Simulation summary

When RuAsO4 in I41md (at 300 K) is calculated with r2SCAN, the lattice thermal conductivity is 14 W/(m K), the isotopically pure lattice thermal conductivity is 14 W/(m K), the lattice thermal conductivity in 100 nm grains is 8.8 W/(m K), the lattice thermal diffusivity is 4.6 mm²/s, the isochoric heat capacity is 2.99 MJ/(m³ K) and the heat capacity weighted anharmonic linewidth percent of frequency is 1.4.

When holes in AsSiTa in P4/nmm, No. 129 is calculated with r²SCAN + SOC (remark: The undoped crystal's own electrons and holes change the coefficient by 10 μV/K or more up to 10²¹ per cm³ at 300 K, up to 10²¹ at 600 K and up to 10²¹ at 900 K, and the second set's often at heavier doping and lower temperature too. Those values hang on the overlap, and on giving electrons and holes the same relaxation time. r2SCAN can close a real gap. HSE06 gives these bands no gap), the Seebeck coefficient at 900 K (doping 1e+18 per cm³) is 0 μV/K, the Seebeck coefficient at 900 K (doping 1e+19 per cm³) is 0 μV/K, the Seebeck coefficient at 900 K (doping 1e+20 per cm³) is 1 μV/K and the Seebeck coefficient at 900 K (doping 1e+21 per cm³) is 13 μV/K.

We ran r2SCAN on Al2SeSi in I-42d, No. 122 and found that its rms displacement at 298 K (Al, c) is 0.101 Å, its rms displacement at 298 K (Al, perpendicular to c) is 0.102 Å, its rms displacement at 298 K (Si, c) is 0.094 Å, its rms displacement at 298 K (Si, perpendicular to c) is 0.096 Å, its rms displacement at 298 K (Se, c) is 0.091 Å and its rms displacement at 298 K (Se, perpendicular to c) is 0.090 Å.

We ran r2SCAN on AgBa2O8P2 in C2/m, No. 12 (at 300 K) and found that its frequency below which heat is carried (50%) is 44 cm-1 and its frequency below which heat is carried (90%) is 118 cm-1.

When BaVO3 in P1 is calculated with r²SCAN+U, the magnetic moment is 0.00 μB/atom.

We ran r2SCAN on Cu8Rh in I4/mmm, No. 139 and found that its plasma energy is 5.9 eV, its root mean square Fermi speed is 0.63 ×10⁶ m/s, its coupling weighted logarithmic mean phonon energy is 17 meV, its coupling weighted root mean square phonon energy is 20 meV, its lambda times mean square phonon energy is 53 meV² and its phonon energy below which half of lambda lies is 18 meV.

When AsBa in P-62m, No. 189 is calculated with r²SCAN+rVV10, the calculated band gap is 0.59 eV.

We ran r2SCAN on Sc2Rh4ZnGa in P4/mmm and found that its volume is 14.8 Å³/atom.